Calculated properties

formula; symmetry; case; theory; remark; result
3C-CSi; F-43m, no. 216; interstitial B (B_i), in the most stable geometry along its diffusion pathway; GGA-PBEsol; not checked against measurements; triply degenerate eigenvalue of the elastic dipole tensor (q = +3, EF = Ev, > 0 for dilatation of the crystal) 2.8 eV
bare Ru(0001) surface; -; reaction Hf(NEtMe)4 → Hf(NEtMe)3* + NEtMe* (Hf(NEtMe)4 = tetrakis(ethylmethylamido)hafnium), surface cell area 1.01 nm²; rev-vdW-DF2//r2SCAN+rVV10; "r2SCAN+rVV10 missed its lab check on barriers; crowded by its periodic images"; "activation barrier from the adsorbed state 0.78 eV; transition-state energy relative to the separated reactants -2.32 eV"
gas-phase ion-pair formation e⁻ + HMe-amd → CH3NCCH3⁺ + NHMe⁻ + e⁻; -; parent molecule: N,N'-dimethylacetamidine; r2SCAN-D4//ωB97X-D3(BJ); not checked against measurements; 0 K thermochemical limit for the reaction 9.11 eV
gaseous Mo(PF3)3⁺; -; doublet, cation of: tris(trifluorophosphine)molybdenum; ωB97X-D3(BJ); -; "shortest center-to-ligand Mo-P distance 2.266 Å; longest centre–ligand distance r_max(Mo–P) 2.293 Å; minimum P-Mo-P angle 84 degrees; largest P–Mo–P bond angle 93 degrees"
Nb; Im-3m; interstitial N, under 1 bar each of NH3 and H2, if no compound forms; r2SCAN+rVV10 on rescaled r2SCAN geometries; "the same calculation in r2SCAN missed its lab check on heats of solution; beyond the dilute limit, so only a formal value"; "common logarithm of the equilibrium N-to-host atom ratio in solid solution at 100 °C 32.9; common logarithm of the equilibrium N-to-host atom ratio in solid solution at 400 °C 19.0; common logarithm of the equilibrium N-to-host atom ratio in solid solution at 800 °C 12.8"
RP-type layered perovskite Sr4Ti3O10; -; (001) film at -3% biaxial strain, space group Cmce, the ideal Ruddlesden-Popper cell's axes a ≤ b, single domain at 0 K and fixed strain; r2SCAN+rVV10 with PBEsol's Born charges and ε∞; "this method missed its lab check; the Ruddlesden-Popper cell can't hold tilts that may lower it"; "large-signal out-of-plane permittivity over ±1 MV/cm 62.3; out-of-plane induced polarization at 1 MV/cm 5.42 μC/cm²; out-of-plane energy storage density at 1 MV/cm 2.70 J/cm³"
bare C54-TiSi2(001); -; "Si atom (in SiH2; bonded to 2 H, and to 2 Si and Ti of the surface) of reacted SiH2I2 (split into SiH2 (on Si and Ti) and 2 × I (on Ti)), coverage 0.64 per nm²"; r2SCAN ΔSCF on r2SCAN+rVV10 geometries; "not checked against measurements; the thin slab distorts; the surface is metastable, as it has a lower form; other products may be lower"; "Si 2p3/2 core-electron binding energy shift (ΔCEBE) from Si attached to 2 H and 2 I in an isolated SiH2I2 molecule after adding the work function of the surface without adsorbate -4.86 eV; initial-state contribution to the Si 2p3/2 core-level shift relative to Si bonded to 2 H and 2 I in gas-phase SiH2I2, after adding the work function of the adsorbate-free surface -1.97 eV; final-state (screening) part of the Si 2p3/2 shift (relative to Si bonded to 2 H and 2 I in gaseous SiH2I2, after adding the adsorbate-free surface's work function) -2.89 eV"
low-density a-InGaZnO4 model with ρ = 5.53 g·cm⁻³; -; Ga atom (bonded to 4 O at 1.83 to 1.86 Å), quenched sample no. 1, free of defects; r²SCAN; "such values missed their lab check; a learned potential made the glass"; "nuclear quadrupole coupling constant C_Q of ⁷¹Ga 12.6 MHz; quadrupolar asymmetry parameter ηQ 0.26"
orthorhombic AlCu3; Pmmn, no. 59; V_CuV_Al, axes labelled so that a is shorter than b; r2SCAN + transition-state theory with r2SCAN vibrations; "this method missed its lab check on diffusion in compounds; its lowest form is 2 × Cu vacancy plus Cu on Al's site; a lower path may exist"; log10(D_defect,a / cm² s⁻¹) at 300 °C -11.1
amorphous In-Ga-Zn oxide (In:Ga:Zn = 1:1:2); -; "In atom (bonded to 5 O; 2.96 Å from the defect) at interstitial H (charge -1; as a hydroxyl; nearest metals Ga at 2.4 Å, In at 2.7 Å, In at 2.8 Å, Zn at 3.0 Å and In at 3.0 Å)"; r²SCAN; "such values missed their lab check, which had only other elements; a learned potential made the glass; it may ionize in a larger cell; metals trap two of the electrons, and in HSE06 such forms are almost never as stable as charge +1; includes a lasting rearrangement of the glass"; "¹¹⁵In C_Q -219 MHz; quadrupolar asymmetry parameter ηQ 0.52"
thermal ALD of Mo on Mo(110) with Mo(EtCp)2H2 in the first half-cycle and N2O in the second; -; doses: 10 Pa for 2 s then 100 Pa for 10 s, with 5 s purges; a mean-field microkinetic model on RPBE//rev-vdW-DF2 (worse than guessing on published processes); "this model missed its lab check; the precursor already loosens a ligand as it lands; the model has no sink for the precursor's carbon, so any that stays limits growth; no sign that the precursor is stable; saturation is unsure, as dense layers rebuild the surface"; ALD window upper limit (scan range 50–400 °C) 225 °C
cubic CTa; Fm-3m, no. 225; vacancy-mediated migration of Pt, C-site substitutional–vacancy pair, vacancy also on the C site; r²SCAN; -; "QTAIM charge of Pt in the ground-state configuration -1.40 e; magnetic moment of Pt in the lowest-energy state 0.0 μB; defect-induced volume change upon relaxation, lowest-energy state 14.1 Å³; nearest platinum-tantalum separation in the lowest-energy state 2.48 Å; nearest platinum-carbon separation in the lowest-energy state 3.16 Å"